crystal  system  experimental value  functional  remark  result
film of Ta₂Se₃ (10-1) on Bi (01-12)  -  -  r2SCAN+rVV10  -  work of separation per unit area 0.48 J/m^2; smallest cross-interface atomic separation 3.26 Å; work function difference (Ta₂Se₃ minus Bi) 0.61 eV
film of YScO₃ (100) on Mo (110)  -  -  r2SCAN+rVV10  this method missed its lab check  out-of-plane static εr of the film 20.2
film of BaSrTi₂O₆ (100) [perovskite (110)] on SiGe (110)  -  -  r2SCAN+rVV10  -  work of separation per unit area 1.44 J/m^2; smallest cross-interface atomic separation 1.68 Å; interfacial dipole energy -1.29 eV
I41/amd HfSiO4(100) on Pm-3m KMgF3(100)  -  -  r2SCAN+rVV10 with HSE06 band edges  -  ΔEv (HfSiO₄ relative to KMgF₃) 2.04 eV; ΔEc (HfSiO₄ relative to KMgF₃) -0.46 eV
film of Rb₂S (111) on Ge₄As₂Te₇ (0001)  -  -  r2SCAN+rVV10  -  work of separation per unit area 0.22 J/m^2; smallest cross-interface atomic separation 3.56 Å; interfacial dipole energy -1.35 eV
I-42d CdSnP2(100) on P-4m2 AlGaAs2(001) [zincblende (100)], fit 4  -  -  hybrid DFT (HSE06)  not checked against measurements  ΔEv (CdSnP₂ relative to AlGaAs₂) -0.18 eV; ΔEc (CdSnP₂ relative to AlGaAs₂) -0.74 eV
film of TaSi₂ (0001) on WS₂ (0001)  -  -  r2SCAN+rVV10  this method failed a lab check: work of separation  work of separation per unit area 0.68 J/m^2
Ag (001) on top of GaN (11−20) (wurtzite type)  -  Ag on GaN: Schottky barrier for electrons = 0.95 eV ((01-10) face, n-type, UHV cleaved, secondary electron threshold)  r2SCAN+rVV10 with HSE06 band edges  -  n-SBH 1.24 eV
Cmcm ZrSi2(001) on Ia-3 Y2O3(110)  -  -  r2SCAN+rVV10  this method failed a lab check: work of separation  work of separation per unit area 1.47 J/m^2
C in place of Si at the interface of PdSi(001) on Si(111)  1.3×10¹⁴ per cm²  -  hybrid DFT (HSE06)  another sort of site lies lower; an idealized interface; the same calculation in r2SCAN failed its lab check  n-type SBH 0.71 eV; p-type Schottky barrier height 0.44 eV
junction between (0001)-oriented Ti₅Si₃ and (111)-oriented Si  -  -  DFT (r2SCAN)  an idealized interface; this method failed its lab check  n-type SBH 0.50 eV; p-type Schottky barrier height 0.28 eV
Os(0001) on Nb-ended NbB2(0001) (aluminium diboride structure)  -  -  r2SCAN+rVV10  -  interface separation energy 6.20 J/m^2; min(W_sep, 2γ_metal) 6.20 J/m^2; θc 45 deg; interfacial spacing d 2.32 Å